r2SCAN run on W (Im-3m), helium hopping between interstitial positions, at the highest-energy saddle point for 3D diffusion, He coordinated by 3 W finished: shortest He-W distance = 1.82 Å, distance of He from the nearest ideal W site = 1.61 Å, length of He's hop = 1.12 Å